r2SCAN meta-GGA gives LaSi3Sr in #63 an ε2 at 3 eV excluding the intraband (Drude) term of 16 and an ε2 at 5 eV excluding the intraband (Drude) term of 7.3. r2SCAN meta-GGA gives Al2Co2Fe2HfTi in #115 a Co quadrupolar coupling magnitude of 1.28 MHz and a position of the highest-frequency peak in the cobalt NQR spectrum of 0.274 MHz. r2SCAN+rVV10 predicts that C24H26N4O14 in #2 has a C 2p orbital occupancy per atom of 2.6, an occupied C 2p band center relative to the valence band maximum of -4.51 eV, a H 1s orbital occupancy per atom of 0.6, an occupied H 1s band center relative to the valence band maximum of -5.13 eV, an O 2p orbital occupancy per atom of 4.6 and an occupied O 2p band center relative to the valence band maximum of -3.29 eV. r2SCAN meta-GGA gives Ag2Ge4NbZr in #99 a CIE L* of 81, a CIELAB red-green coordinate a* of 1, a b* value of 4 and a chroma C* of 5. r2SCAN meta-GGA predicts that Co5Fe in #2 has a heat of formation of -0.1 eV per atom. r2SCAN meta-GGA gives AgCoLa3 in #62 a heat of formation of -0.1 eV per atom. HSE06 hybrid DFT gives Al3O3(PO4) in R3m a calculated energy gap of 7.4 eV. r2SCAN+U predicts that Na4O8Sc3V in #166 has an electron DOS effective mass of 4.5 m₀, a conduction band effective density of states Nc at 300 K of 2.4e+20 cm^-3, a spacing of the two lowest conduction bands in the spin channel of the CBM of 0.92 eV, an effective mass (holes) of 7.4 m₀, a hole DOS mass mdh of 14 m₀ and an effective density of states in the valence band at 300 K of 1.3e+21 cm^-3.